InGaZnO4 quenched into the amorphous state at 3 K ps⁻¹, O atom (bonded to 1 In, 1 Ga and 1 Zn; 3.18 Å from the defect) at an O vacancy holding one H (charge +1; as H on metal; the missing O was bonded to 3 In and 1 Zn; nearest metals In at 2.1 Å, In at 2.1 Å, In at 2.5 Å, Zn at 2.7 Å and Ga at 3.1 Å) by r2SCAN (remark: not checked against measurements; a learned potential made the glass; without the cell's charged background, about 0.2 eV higher per unit of positive charge; with the core hole its sign may differ) → initial-state O 1s core-level binding energy shift relative to the O average in the defect-free film -0.14 eV, initial-state O 1s core-level binding energy shift relative to the same atom in the defect-free structure 0.01 eV